Ir (Fm-3m, #225), randomly distributed substitutional Zn on Ir sites, defect-to-lattice-site ratio 12.0:100 by DFT (PBEsol) → density of states at the Fermi level 0.88 states/(eV atom)
NbP (I41md, #109), unsupported (112) film with a thickness of 0.66 nm, made, asymmetric slab of 6 atomic layers, ordered Cl adlayer (3.4 atoms/nm²) on the Nb-terminated top surface by RPBE on rescaled r2SCAN geometries (remark: functionals differ widely on its moments) → density of states at the Fermi level (per atom of the conductor) 0.823 states/(eV atom)
Ni (Fm-3m, #225), unsupported (110) film with a thickness of 1.84 nm, made, 15-layer slab by DFT (PBEsol) → density of states at the Fermi level 1.64 states/(eV atom)
HfN (Fm-3m, #225), unsupported (100) film with a thickness of 1.8 nm, made, 8-layer slab by RPBE on rescaled r2SCAN geometries → density of states at the Fermi level 0.293 states/(eV atom)